Relaxed structures from a DFT study of S on As's site at the Ga core of the Frank partial of vacancy type in GaAs (F-43m)

They can include metastable forms and reference structures, such as a clean host or a free molecule. Learned potentials proposed many of the starting structures, and made any amorphous part.

The defect in the dipole's cell (As307Ga308S, net moment 1 μB), relaxed in r2SCAN:
616
Lattice="21.3215 -21.2769 -1.8854 20.0624 21.2769 1.9412 0 0 16.0337" pbc="T T T"
As 23.973 -11.874 0.049
Ga 26.294 -11.038 0.029
As 26.298 -8.577 0.032
Ga 28.546 -7.605 0.009
As 33.071 -7.452 0.033
Ga 7.865 -6.637 0.043
As 28.527 -5.192 0.024
Ga 24.02 -4.531 0.041
As 7.914 -4.171 0.033
Ga 30.571 -3.857 0.035
Ga 10.278 -3.615 -0.035
Ga 3.353 -2.959 0.03
As 24.109 -2.09 0.039
Ga 29.534 -1.678 0.044
Ga 26.381 -1.211 0.027
As 3.494 -0.474 0.042
As 37.709 -0.353 0.049
As 19.102 -18.342 0.089
Ga 21.492 -17.58 0.092
As 21.583 -15.117 0.071
Ga 23.944 -14.339 0.06
Ga 16.949 -14.099 0.075
As 17.002 -11.635 0.069
Ga 19.351 -10.946 0.063
Ga 12.433 -10.403 0.077
As 19.383 -8.496 0.061
As 12.447 -7.951 0.087
Ga 21.707 -7.75 0.052
Ga 14.816 -7.39 0.058
Ga 35.273 -6.261 0.053
As 21.718 -5.303 0.052
As 14.848 -4.96 0.059
Ga 17.192 -4.328 0.066
As 35.283 -3.734 0.051
Ga 37.639 -2.851 0.056
As 17.242 -1.909 0.088
Ga 19.555 -1.174 0.068
Ga 12.696 -0.596 0.091
Ga 14.953 2.118 0.214
As 12.598 1.737 0.862
Ga 9.476 7.567 1.793
As 7.363 6.179 1.937
As 14.089 7.655 1.924
As 9.536 10.027 1.877
As 16.306 11.026 1.95
Ga 11.685 11.335 1.914
Ga 27.463 -14.294 2.034
As 27.478 -11.79 2.039
Ga 29.689 -10.623 2.015
As 29.764 -8.16 2.031
Ga 25.156 -7.764 2.039
Ga 31.892 -6.785 2.042
As 25.157 -5.31 2.042
Ga 27.417 -4.382 2.026
As 31.895 -4.273 2.038
As 4.502 -3.84 2.032
Ga 6.89 -3.17 2.04
Ga 34.055 -2.942 2.05
As 27.73 -1.947 2.034
Ga 22.99 -1.251 2.048
As 7.163 -0.664 2.03
As 34.07 -0.305 2.042
Ga 4.81 0.312 2.023
Ga 31.887 0.985 2.049
As 22.987 1.177 2.045
As 4.969 2.813 2.008
As 32.133 3.473 2.023
Ga 7.38 3.603 2.013
Ga 34.534 4.039 2.013
As 25.307 4.349 2.004
As 18.536 4.523 2.044
Ga 27.635 4.946 2.035
Ga 20.82 5.305 2.027
As 34.649 6.52 2.013
As 27.736 7.364 1.985
As 20.841 7.743 1.993
Ga 30.111 7.874 2.02
Ga 23.15 8.485 1.998
Ga 16.331 8.584 1.964
As 30.126 10.323 1.999
As 23.185 10.925 1.982
Ga 25.523 11.606 1.989
Ga 18.608 11.867 1.965
As 25.563 14.05 1.977
As 18.636 14.323 1.955
Ga 20.975 15.104 1.966
As 21.044 17.563 1.958
As 22.677 -18.409 2.1
Ga 17.931 -17.488 2.089
As 25.12 -15.151 2.066
As 18.061 -15.01 2.079
Ga 20.426 -14.277 2.076
As 20.481 -11.813 2.066
As 13.55 -11.333 2.071
Ga 22.82 -11.045 2.055
Ga 15.903 -10.713 2.074
As 22.845 -8.585 2.053
As 15.925 -8.265 2.073
As 8.959 -7.569 2.053
Ga 18.273 -7.621 2.066
Ga 11.309 -6.964 2.062
As 18.297 -5.185 2.07
As 11.325 -4.484 2.066
Ga 20.611 -4.454 2.059
Ga 13.733 -4.114 2.065
As 20.686 -2.017 2.06
As 13.704 -1.72 2.072
Ga 16.079 -1.075 2.08
Ga 38.95 0.454 2.051
As 16.254 1.317 2.091
Ga 25.292 1.942 2.052
Ga 18.52 2.094 2.062
Ga 13.988 5.26 2.128
As 11.566 4.749 2.527
As 12.744 1.496 3.382
As 10.85 6.883 3.671
Ga 12.895 8.279 3.909
As 12.892 10.713 3.925
As 15.149 14.25 3.945
As 17.503 17.599 3.949
As 19.965 20.875 3.947
Ga 26.28 -11.041 4.044
As 26.286 -8.579 4.046
As 12.45 -7.935 4.043
Ga 28.518 -7.581 4.028
As 33.077 -7.465 4.044
As 28.505 -5.182 4.037
Ga 24.014 -4.546 4.049
Ga 30.564 -3.88 4.041
Ga 3.352 -2.963 4.029
Ga 29.539 -1.705 4.028
As 3.495 -0.48 4.001
Ga 1.159 0.394 3.996
Ga 35.36 0.518 4.039
Ga 15.037 2.114 4.027
As 8.556 2.61 4.044
As 35.604 3.051 4.026
Ga 3.749 3.647 3.993
As 28.751 4.093 4.017
As 21.924 4.451 4.03
Ga 31.133 4.489 4.046
Ga 24.229 5.195 4.041
Ga 17.428 5.346 4.047
As 31.214 6.943 4.023
Ga 33.58 7.488 4.022
As 24.27 7.622 3.998
As 17.435 7.78 3.989
Ga 26.607 8.268 3.988
Ga 19.728 8.587 3.999
As 26.645 10.701 3.98
As 19.746 11.035 3.976
Ga 29.016 11.252 4
Ga 15.13 11.771 3.953
Ga 22.07 11.797 3.984
As 22.118 14.252 3.973
Ga 24.471 14.966 3.983
Ga 17.465 15.129 3.957
Ga 19.871 18.398 3.957
As 19.1 -18.342 4.098
Ga 21.491 -17.584 4.103
As 21.581 -15.12 4.083
Ga 23.94 -14.345 4.073
Ga 16.948 -14.103 4.082
As 23.964 -11.878 4.062
As 17.004 -11.639 4.074
Ga 19.351 -10.949 4.072
Ga 12.439 -10.387 4.059
As 19.383 -8.499 4.069
Ga 21.707 -7.757 4.059
Ga 14.816 -7.368 4.083
Ga 7.861 -6.639 4.059
Ga 35.275 -6.264 4.058
As 21.714 -5.312 4.06
As 14.84 -4.933 4.092
Ga 17.19 -4.323 4.075
As 7.902 -4.172 4.063
As 35.284 -3.735 4.051
Ga 37.639 -2.85 4.063
As 24.092 -2.112 4.054
As 17.244 -1.905 4.065
Ga 19.556 -1.167 4.055
Ga 26.36 -1.247 4.051
Ga 12.702 -0.788 4.131
As 37.708 -0.352 4.053
Ga 8.242 0.108 4.148
As 30.548 0.489 4.05
As 26.398 1.138 4.055
As 19.562 1.264 4.091
Ga 21.859 2.017 4.052
As 15.167 4.507 4.09
Ga 10.27 -3.646 4.172
Ga 11.033 3.097 4.248
As 10.348 -1.23 4.812
Ga 28.618 1.804 4.799
Ga 9.559 7.331 5.791
As 9.6 9.881 5.836
As 7.349 6.144 5.902
As 13.993 7.528 5.943
Ga 11.685 11.314 5.926
Ga 27.496 -14.315 6.048
As 27.49 -11.806 6.036
Ga 29.718 -10.667 5.96
As 29.775 -8.187 6.006
Ga 31.893 -6.785 6.04
Ga 27.415 -4.379 6.047
As 31.896 -4.27 6.047
As 4.469 -3.857 6.041
As 27.747 -1.949 6.047
Ga 4.664 0.333 6.028
Ga 31.945 0.871 6.048
Ga 25.221 1.905 6.045
As 4.95 2.816 5.997
As 32.155 3.413 6.031
Ga 7.376 3.597 6.017
Ga 34.528 4.028 6.034
As 25.341 4.335 6.025
Ga 27.663 5.056 6.003
Ga 20.812 5.292 6.039
As 34.651 6.514 6.026
As 27.714 7.452 6.006
As 20.856 7.733 5.997
Ga 30.107 7.892 6.018
Ga 16.246 8.517 5.984
Ga 23.164 8.482 6.004
As 30.134 10.34 6.007
As 23.188 10.921 5.988
As 16.282 10.981 5.964
Ga 25.531 11.581 5.993
Ga 18.588 11.844 5.977
As 25.564 14.033 5.987
As 18.626 14.307 5.965
Ga 20.967 15.095 5.973
As 21.041 17.557 5.963
As 22.685 -18.407 6.113
Ga 17.935 -17.487 6.101
As 25.136 -15.152 6.076
As 18.061 -15.008 6.089
Ga 20.423 -14.276 6.085
As 20.48 -11.812 6.076
As 13.54 -11.311 6.076
Ga 22.816 -11.043 6.067
Ga 15.902 -10.726 6.078
As 22.843 -8.585 6.064
As 15.927 -8.283 6.075
Ga 25.153 -7.762 6.052
As 8.974 -7.574 6.062
Ga 18.271 -7.626 6.074
Ga 11.359 -7.089 6.075
As 25.156 -5.31 6.054
As 18.292 -5.192 6.076
As 11.411 -4.665 6.082
Ga 20.605 -4.462 6.065
Ga 13.746 -4.009 6.099
Ga 6.835 -3.171 6.06
Ga 34.073 -2.954 6.056
As 20.655 -2.027 6.067
As 13.853 -1.567 6.139
Ga 22.963 -1.263 6.056
Ga 16.201 -1.032 6.086
As 6.919 -0.646 6.081
As 34.132 -0.335 6.052
Ga 38.957 0.453 6.06
As 22.942 1.165 6.053
As 16.057 1.37 6.132
Ga 18.388 2.109 6.08
As 18.513 4.535 6.069
Ga 13.894 5.079 6.077
As 12.108 3.435 6.385
As 10.375 -1.188 7.341
Ga 28.618 1.823 7.275
As 10.706 6.872 7.848
Ga 12.824 8.211 7.937
As 12.875 10.671 7.936
Ga 26.292 -11.042 8.046
As 26.294 -8.582 8.05
Ga 28.542 -7.613 8.026
As 28.519 -5.203 8.04
As 7.914 -4.171 8.05
Ga 10.278 -3.615 7.982
Ga 3.353 -2.96 8.046
Ga 26.36 -1.234 8.039
Ga 8.317 0.209 7.967
Ga 1.158 0.396 8.035
As 30.54 0.501 8.042
As 26.404 1.149 8.036
As 8.588 2.82 8.039
As 35.615 3.048 8.038
Ga 3.768 3.647 8.004
As 28.737 4.124 7.996
As 21.924 4.448 8.04
Ga 31.125 4.489 8.013
Ga 24.224 5.192 8.012
As 31.213 6.944 8.015
Ga 33.575 7.503 8.022
As 24.269 7.62 8.012
As 17.447 7.779 7.984
Ga 26.605 8.274 8.026
Ga 19.739 8.582 7.993
As 26.641 10.704 8.009
As 19.749 11.03 7.981
Ga 29.011 11.252 8.01
Ga 15.108 11.762 7.958
Ga 22.071 11.791 7.99
As 15.143 14.248 7.953
As 22.111 14.244 7.98
Ga 24.46 14.951 7.987
Ga 17.462 15.13 7.964
As 17.505 17.602 7.956
Ga 19.877 18.402 7.966
As 19.989 20.879 7.957
As 19.098 -18.342 8.11
Ga 21.489 -17.58 8.111
As 21.582 -15.117 8.089
Ga 23.942 -14.341 8.077
Ga 16.95 -14.097 8.092
As 23.971 -11.876 8.067
As 17.004 -11.634 8.086
Ga 19.351 -10.947 8.081
Ga 12.434 -10.398 8.091
As 19.382 -8.498 8.078
As 12.449 -7.947 8.104
Ga 21.705 -7.755 8.069
As 33.071 -7.453 8.051
Ga 14.817 -7.387 8.074
Ga 7.865 -6.638 8.06
Ga 35.273 -6.261 8.07
As 21.711 -5.31 8.069
As 14.849 -4.958 8.076
Ga 24.011 -4.544 8.058
Ga 17.193 -4.326 8.083
Ga 30.565 -3.879 8.051
As 35.283 -3.733 8.068
Ga 37.639 -2.851 8.073
As 24.093 -2.109 8.056
As 17.242 -1.908 8.105
Ga 29.543 -1.7 8.057
Ga 19.555 -1.173 8.085
Ga 12.697 -0.596 8.108
As 3.493 -0.475 8.058
As 37.709 -0.353 8.067
Ga 35.361 0.516 8.064
As 19.568 1.258 8.054
Ga 21.864 2.015 8.058
Ga 10.709 4.37 8.146
As 15.114 4.521 8.118
Ga 17.389 5.348 8.08
Ga 14.954 2.118 8.231
As 12.599 1.737 8.88
Ga 9.475 7.567 9.81
As 14.089 7.656 9.94
As 9.535 10.027 9.894
Ga 11.684 11.335 9.931
Ga 29.689 -10.623 10.033
As 29.763 -8.161 10.049
Ga 27.415 -4.386 10.044
As 4.502 -3.841 10.049
As 27.727 -1.953 10.046
As 7.162 -0.664 10.046
Ga 4.809 0.312 10.04
Ga 25.301 1.949 10.049
As 4.968 2.813 10.024
As 32.157 3.481 10.032
Ga 7.379 3.603 10.029
Ga 34.543 4.038 10.038
As 25.303 4.356 10.036
Ga 27.639 4.941 10.015
Ga 20.828 5.303 10.044
As 7.362 6.179 9.954
As 34.654 6.523 10.027
As 27.728 7.367 10.016
As 20.845 7.741 10.011
Ga 30.105 7.874 10.016
Ga 23.156 8.48 10.012
Ga 16.332 8.583 9.98
As 30.128 10.325 10.013
As 23.188 10.921 10
As 16.306 11.026 9.966
Ga 25.527 11.597 10.006
Ga 18.609 11.866 9.981
As 25.565 14.045 9.995
As 18.636 14.322 9.972
Ga 20.975 15.103 9.982
As 21.044 17.562 9.975
As 22.677 -18.409 10.117
Ga 17.931 -17.488 10.114
As 25.12 -15.152 10.083
As 18.061 -15.01 10.097
Ga 20.425 -14.277 10.094
Ga 27.463 -14.294 10.051
As 20.48 -11.814 10.084
As 27.477 -11.79 10.056
As 13.551 -11.33 10.085
Ga 22.819 -11.046 10.073
Ga 15.904 -10.712 10.089
As 22.844 -8.587 10.07
As 15.925 -8.264 10.09
Ga 25.155 -7.766 10.057
As 8.959 -7.57 10.07
Ga 18.273 -7.621 10.083
Ga 11.309 -6.964 10.079
Ga 31.892 -6.786 10.059
As 25.155 -5.314 10.059
As 18.297 -5.185 10.087
As 11.325 -4.484 10.083
Ga 20.611 -4.455 10.076
As 31.896 -4.275 10.055
Ga 13.734 -4.114 10.082
Ga 6.89 -3.171 10.057
Ga 34.055 -2.937 10.065
As 20.684 -2.018 10.078
As 13.704 -1.72 10.089
Ga 22.988 -1.251 10.063
Ga 16.08 -1.074 10.097
As 34.065 -0.302 10.06
Ga 38.949 0.455 10.069
Ga 31.879 0.998 10.05
As 22.993 1.177 10.062
As 16.256 1.317 10.109
Ga 18.522 2.093 10.079
As 18.541 4.523 10.063
Ga 13.99 5.26 10.144
As 11.567 4.749 10.543
As 12.744 1.496 11.399
As 10.85 6.883 11.687
Ga 12.895 8.28 11.925
As 12.891 10.714 11.942
Ga 28.519 -7.579 12.045
Ga 3.352 -2.962 12.045
Ga 29.532 -1.701 12.036
As 3.495 -0.479 12.017
Ga 1.159 0.394 12.012
Ga 15.037 2.114 12.043
Ga 3.75 3.647 12.01
As 28.752 4.126 12.046
Ga 31.14 4.498 12.041
As 31.217 6.949 12.026
Ga 33.583 7.491 12.031
As 24.271 7.621 12.02
As 17.435 7.78 12.005
Ga 26.609 8.265 12.003
Ga 19.729 8.587 12.014
As 26.646 10.699 12.008
As 19.746 11.034 11.992
Ga 29.017 11.251 12.012
Ga 15.129 11.772 11.969
Ga 22.07 11.797 11.999
As 15.149 14.25 11.961
As 22.118 14.252 11.989
Ga 24.471 14.966 11.998
Ga 17.465 15.129 11.973
As 17.503 17.599 11.966
Ga 19.87 18.398 11.974
As 19.964 20.875 11.965
As 19.103 -18.343 12.118
Ga 21.494 -17.584 12.122
As 21.582 -15.12 12.101
Ga 23.941 -14.344 12.091
Ga 16.947 -14.105 12.1
As 23.965 -11.878 12.08
As 17.001 -11.642 12.091
Ga 26.281 -11.041 12.061
Ga 19.35 -10.95 12.089
Ga 12.438 -10.391 12.075
As 26.286 -8.578 12.064
As 19.382 -8.5 12.086
As 12.449 -7.939 12.061
Ga 21.706 -7.757 12.077
As 33.077 -7.465 12.062
Ga 14.814 -7.37 12.1
Ga 7.861 -6.64 12.075
Ga 35.275 -6.263 12.075
As 21.714 -5.311 12.078
As 28.507 -5.179 12.056
As 14.839 -4.935 12.11
Ga 24.015 -4.544 12.066
Ga 17.189 -4.325 12.093
As 7.902 -4.173 12.08
Ga 30.565 -3.874 12.056
As 35.283 -3.734 12.066
Ga 37.638 -2.85 12.08
As 24.094 -2.109 12.07
As 17.244 -1.906 12.083
Ga 19.556 -1.167 12.073
Ga 26.365 -1.245 12.061
Ga 12.702 -0.788 12.148
As 37.705 -0.352 12.071
As 30.54 0.497 12.065
Ga 35.356 0.518 12.054
As 26.4 1.142 12.069
As 19.564 1.264 12.109
Ga 21.863 2.016 12.066
As 8.555 2.61 12.06
As 35.602 3.051 12.054
As 15.168 4.507 12.106
As 21.923 4.45 12.058
Ga 24.227 5.194 12.054
Ga 17.428 5.346 12.063
Ga 10.27 -3.646 12.189
Ga 8.242 0.108 12.164
Ga 11.033 3.097 12.264
As 10.348 -1.23 12.829
Ga 28.62 1.84 12.777
Ga 9.56 7.33 13.808
As 7.349 6.144 13.919
As 9.6 9.881 13.853
Ga 11.685 11.314 13.943
Ga 29.719 -10.666 13.977
As 29.776 -8.186 14.023
Ga 4.664 0.333 14.045
As 4.951 2.816 14.014
As 32.128 3.408 14.04
Ga 7.377 3.597 14.034
Ga 27.639 5.062 13.992
As 34.646 6.512 14.04
As 13.993 7.528 13.959
As 27.721 7.45 14.046
As 20.853 7.735 14.015
Ga 30.113 7.892 14.019
Ga 16.245 8.518 14
Ga 23.16 8.485 14.017
As 30.132 10.339 14.023
As 23.187 10.923 14.006
As 16.281 10.981 13.98
Ga 25.529 11.586 14.01
Ga 18.588 11.845 13.992
As 25.563 14.036 14.006
As 18.626 14.307 13.981
Ga 20.967 15.096 13.989
As 21.041 17.558 13.979
As 22.689 -18.408 14.13
Ga 17.936 -17.486 14.117
As 25.138 -15.152 14.093
As 18.06 -15.008 14.106
Ga 20.423 -14.275 14.102
Ga 27.498 -14.314 14.065
As 20.48 -11.812 14.094
As 27.491 -11.805 14.054
As 13.525 -11.332 14.093
Ga 22.817 -11.042 14.084
Ga 15.892 -10.739 14.095
As 22.844 -8.583 14.081
As 15.92 -8.293 14.092
Ga 25.154 -7.758 14.069
As 8.974 -7.576 14.079
Ga 18.266 -7.632 14.091
Ga 11.359 -7.091 14.092
Ga 31.892 -6.783 14.057
As 25.158 -5.305 14.071
As 18.29 -5.196 14.093
As 11.411 -4.666 14.099
Ga 20.604 -4.464 14.083
Ga 27.418 -4.375 14.065
As 31.894 -4.266 14.063
Ga 13.745 -4.011 14.116
As 4.468 -3.854 14.057
Ga 6.835 -3.17 14.077
Ga 34.071 -2.958 14.072
As 20.656 -2.028 14.085
As 27.749 -1.942 14.064
Ga 22.965 -1.264 14.073
Ga 16.201 -1.032 14.103
As 6.919 -0.646 14.097
As 34.127 -0.336 14.07
Ga 38.958 0.452 14.076
Ga 31.937 0.863 14.066
As 22.943 1.164 14.071
As 16.056 1.37 14.149
Ga 25.223 1.893 14.062
Ga 18.387 2.109 14.096
Ga 34.518 4.029 14.06
As 25.335 4.324 14.059
As 18.508 4.535 14.087
Ga 13.892 5.079 14.093
Ga 20.805 5.294 14.057
As 13.852 -1.568 14.156
As 12.108 3.434 14.401
Ga 28.621 1.846 15.255
As 10.375 -1.188 15.358
As 10.706 6.871 15.865
Ga 8.317 0.209 15.984
Ga 3.77 3.647 16.021
S 28.729 4.148 15.999
Ga 31.135 4.481 16.03
Ga 24.212 5.201 16.033
As 31.181 6.929 16.034
Ga 33.563 7.476 16.04
As 24.262 7.626 16.029
As 17.444 7.78 16
Ga 12.825 8.211 15.954
Ga 26.594 8.284 16.047
Ga 19.735 8.585 16.009
As 12.876 10.67 15.953
As 26.639 10.71 16.027
As 19.746 11.031 15.998
Ga 29.011 11.25 16.027
Ga 15.108 11.762 15.975
Ga 22.068 11.793 16.006
As 15.143 14.248 15.97
As 22.11 14.246 15.997
Ga 24.458 14.956 16.003
Ga 17.462 15.13 15.981
As 17.505 17.602 15.973
Ga 19.877 18.402 15.983
As 19.99 20.879 15.973
Ga 1.159 0.396 16.051
As 30.53 0.537 16.072
Ga 35.361 0.515 16.079
As 26.417 1.186 16.065
As 19.567 1.258 16.07
Ga 21.862 2.014 16.074
As 8.589 2.819 16.056
As 35.612 3.047 16.054
As 21.918 4.449 16.057
As 15.11 4.522 16.135
Ga 17.384 5.35 16.097
Ga 10.71 4.369 16.163
